DFT results

GGA-PBEsol predicts that Cu2 S4 Ti1 Zn1 [Pmn21] has an energy per atom referenced to the I-42m structure of 3.13 meV atom⁻¹ and a hole eff. mass (directional harmonic avg.) of 0.860 mₑ.
GGA-PBE predicts that Cu2HgSnS4 [I-4] has an energy per atom referenced to the I-42m structure of 2.19 meV atom⁻¹.
GGA-PBEsol predicts that NaLaZr2O6 [Fm-3m] (remark: doubtful: it includes the strain energy of another functional's geometry) has an energy per atom referenced to the I-42m structure of 105.3 meV atom⁻¹.